Computed values

formula, system, method, remark, result
[MoO2F3(OH)]³⁻ anion in water, "distorted octahedral, S = 1/2", ωB97M-V/SMD//B3LYP-D4 with no outer waters, -, smallest Wiberg bond order among the Mo–F bonds 0.30; largest WBI among the Mo–F bonds 0.37; min. WBI(Mo=O) 1.39; maximum Mo–O(oxo) Wiberg bond index (WBI) 1.50; Wiberg index W_Mo–OH 0.54
the gas-phase dissociation AsCl3 → AsCl2 + Cl, -, CCSD(T)//ωB97X-D3(BJ), not checked against measurements, "bond strength (BDE, 0 K) 3.12 eV"
surface reaction AlH(CH3)2Br(ads) + TiBr3(ads) → Ti(CH3)Br3(ads) + AlH(CH3)Br(ads) on Al-terminated Al3Ti(110), -, harmonic transition-state theory on RPBE//rev-vdW-DF2, the program warned about an electronic state, "log₁₀(k1/s⁻¹), forward step, per site with θ = 1 for each adsorbed reactant, T = 200 °C 5.3; log₁₀(k1/s⁻¹), forward step, per site with θ = 1 for each adsorbed reactant, T = 300 °C 6.5; log₁₀(k1/s⁻¹), forward step, per site with θ = 1 for each adsorbed reactant, T = 400 °C 7.3; log10 of the reverse rate constant in s⁻¹ at 300 °C, per site at unit coverages 4.5"
reaction Ni(CH2CHCH2)(Cp)* + H* → Ni(CH2CHCH2)* + CpH* on Ni-terminated δ-Ni2Si(100) (axes b < a < c), -, harmonic transition-state theory on r²SCAN+rVV10//rev-vdW-DF2, the same calculation in rev-vdW-DF2 missed its lab check on barriers, "log₁₀(k1/s⁻¹), forward step, per site with θ = 1 for each adsorbed reactant, T = 200 °C 6.2; log₁₀(k1/s⁻¹), forward step, per site with θ = 1 for each adsorbed reactant, T = 300 °C 7.3; log₁₀(k1/s⁻¹), forward step, per site with θ = 1 for each adsorbed reactant, T = 400 °C 8.1; log10 of the reverse rate constant in s⁻¹ at 300 °C, per site at unit coverages 4.0"
wurtzite aluminum nitride, "vacancy–B complex (v_Al–B_Al), ground-state structure at each charge state q", DFT-HSE06, not checked against measurements, "(−/2−) charge transition level above the VBM 2.40 eV; pressure dependence of the (-1/-2) level above EV, d(ET − EV)/dP 11 meV/GPa; d(EC − ET)/dp, -1/-2 level 32 meV/GPa"
amorphous WO3 with 4.1 OH per nm² (a model of tungsten's native oxide) versus amorphous SiO2 with 4.1 OH per nm², "initial uptake of bis(cyclopentadienyl)ruthenium with no inhibitor, precursor at 10 Pa", transition-state theory on HSE06-D3(BJ)//r²SCAN+rVV10 (no better than guessing on published processes), "r2SCAN+rVV10 missed its lab check on sticking probabilities; first steps on ideal surfaces, not a film's selectivity; one patch of a glass that a learned potential made; the slab has a lower form; this approach missed its lab check on selectivity; uptake on oxidised W is rough", log10 of the uptake rate on oxidised W over that on SiO2 at 150 °C 9.9; log10 of the uptake rate on oxidised W over that on SiO2 at 250 °C 7.9; log10 of the uptake rate on oxidised W over that on SiO2 at 350 °C 6.4
amorphous Zr2Al2O7, "reaction Zr-O + HF → Zr-F + H-O of one molecule with one Zr-O bond, at one 2.22 Å bond picked for a low product, with the attacked Zr bonded to 7 O, and the leaving O to 3 Zr at angles of 87° and 104° to the bond, before the molecule comes", r²SCAN+rVV10, a learned potential made the glass, Bader charge on Zr at the site of attack 2.69 e; Bader effective charge of the departing O atom -1.28 e
ZnO (P63mc) with Nb on 6.25% of the Zn sites (2.6×10²¹ cm⁻³), "periodic array of neutral dopants, at the undoped r2SCAN lattice, no spin-orbit coupling", HSE06 on r²SCAN geometries, not checked against measurements, theoretical EC − EV of the undoped host 2.514 eV
unsupported 12-cation-layer HfO2 (100) slab cleaved from the monoclinic P21/c phase, zero adsorbate coverage, LDA on r²SCAN+rVV10 geometries, not checked against measurements, E_surf (mean of both faces) 2.03 J/m2; energy difference E − Em (m: bulk monoclinic P21/c phase) 287.8 meV per cation; absolute vacuum-level difference between the two surfaces 0.00 eV
a-SiO2 (4.1 OH/nm²), "bis(cyclopentadienyl)ruthenium adsorbed on a full inhibitor layer of acetic acid (bound by AcOH + OH* → C2H3O2* + H2O; 3.4 per nm²), less one molecule per cell,, surface cell area 1.45 nm²", transition-state theory on ωB97M-V//r²SCAN+rVV10, not checked against measurements; one patch of a glass that a learned potential made; the slab has a lower form; with estimated vibrations, Arrhenius parameter Ea of molecular desorption at 250 °C 0.58 eV; log10 k_des (k_des in s⁻¹) for desorption of the intact molecule at 150 °C 9.3; log10 k_des (k_des in s⁻¹) for desorption of the intact molecule at 250 °C 10.7; log10 k_des (k_des in s⁻¹) for desorption of the intact molecule at 350 °C 11.6
amorphous oxide with a metal composition of In:Ga:Zn = 3:1:2, "O atom (bonded to 4 In; 2.82 Å from the defect) at interstitial H (charge +1; as a hydroxyl; nearest metals Ga at 2.4 Å, In at 2.6 Å, In at 2.6 Å, Zn at 2.7 Å and In at 2.8 Å)", LAK on r²SCAN geometries, such values missed their lab check; a learned potential made the glass, ¹⁷O quadrupolar coupling constant C_Q 2.70 MHz
diamond cubic silicon, "Cu on a lattice site (Cu_Si), charge -2, spin 1/2, about Cs symmetry, nucleus: Cu with 4 Si at 2.27 to 2.31 Å, part of the defect, 2.31 Å from the atom with the most spin", DD-PBE0 on HSE06 geometries, -, spin-up minus spin-down electron count in the atom's Voronoi cell 0.203 electrons
gas-phase reaction [Hf(OiPr)4]2 → 2 Hf(OiPr)4, -, ωB97M-V//PBE0-D3(BJ), not checked against measurements, dissociation enthalpy at 298 K 176.0 kJ/mol; ΔG_rxn at 298 K and 1 bar 83 kJ/mol; ΔG_rxn at 500 K and 1 bar 21 kJ/mol; ΔG_rxn at 700 K and 1 bar -39 kJ/mol
amorphous InGaO_x (In/Ga = 3/1), "O atom (neighbours Ga at 1.91 Å (which has 5 O), In at 2.09 Å (5 O), In at 2.35 Å (6 O), In at 2.40 Å (6 O); 2.88 Å from the defect) at an O vacancy (charge +2; the missing O was bonded to 2 In and 1 Ga; nearest metals In at 2.1 Å, Ga at 2.4 Å, In at 2.8 Å, In at 3.1 Å and In at 3.5 Å)", LAK on r²SCAN geometries, "such values missed their lab check; a learned potential made the glass; includes a lasting rearrangement of the glass; the sign means little, as η is near 1", ¹⁷O quadrupolar coupling constant C_Q 2.48 MHz; asymmetry ηQ of the quadrupole coupling tensor 0.94
amorphous GaZnO_x (Ga/Zn = 1/1), "Ga atom (neighbours O at 1.77, 1.80 and 1.81 Å; nearest metal Zn at 2.93 Å; 2.48 Å from the defect) at an O vacancy (charge +2; the missing O was bonded to 1 Ga and 3 Zn; nearest metals Ga at 2.5 Å, Zn at 2.6 Å, Zn at 2.7 Å, Zn at 2.8 Å and Ga at 3.6 Å)", r²SCAN ΔSCF, "not checked against measurements; a learned potential made the glass; includes a lasting rearrangement of the glass; without the cell's charged background, about 0.2 eV higher per unit of positive charge", Ga 2p BE shift vs. mean Ga BE of the defect-free film 0.99 eV
rutile TiO2 with 1 Ga for Ti and 1 Ta for Ti in 16 formula units, "lowest arrangement found, stress-free, space group Fmmm, the ideal rutile cell's axes a ≤ b", DFT-PBEsol, not checked against measurements; its symmetry isn't settled, lattice constant a 4.601 Å; cell length b 4.601 Å; length of lattice vector c 2.949 Å; cell volume divided by the number of formula units 31.22 Å^3; largest absolute difference between a cell angle and 90° 0.2 deg